Simulation summary

With r2SCAN on HSE06 geometries, we obtain for the Fe_i defect in alpha-quartz SiO2 (P3_221) (charge +2, spin 2, about C1 symmetry, nucleus: O with 2 Si at 1.66 to 1.67 Å and 1 Fe at 2.25 Å, 2.25 Å from the atom with the most spin) (remark: the sign means little, as η is near 1) a quadrupole coupling eQVzz/h of ¹⁷O of -4.35 MHz.
Calculations on N on O's site in HfO2 (Pca21) (charge 0, spin 1/2, on the O site with 3 Hf at a mean 2.10 Å, about C1 symmetry, nucleus: O with 3 Hf at 2.04 to 2.16 Å, 2.67 Å from the atom with the most spin) with r2SCAN on HSE06 geometries (remark: the electron may be partly the host's own) yield a quadrupole coupling eQVzz/h of ¹⁷O of 1.71 MHz and a net spin on the atom (in its Voronoi cell) of 0.047 electrons.